Calculated properties

Formula, Space group, Functional, Remark, Result
ThSi2-type YSi2, I41/amd, r2SCAN, -, "width of the energy window where the principal components of Re ε differ in sign 0.00 eV; C*_ab 7; lightness L* 84; a* -1; b* color value (+ yellow, − blue) 7; smallest eigenvalue of the plasma frequency tensor 5.36 eV"
Sc2InAl2, P4/mbm, r2SCAN, -, "degree of cancellation of the positive thermal expansivity contribution by negative-γ phonon modes at T = 300 K (r2SCAN meta-GGA) 0.00 %; α_V/3 at 300 K (r2SCAN, full QHA) 15.7 ppm/°C"
PrRu2SiC, #63, r2SCAN, 4f levels left out, computed bandgap 0.0 eV
CaCoSi2, #11, r2SCAN, -, K_0 111 GPa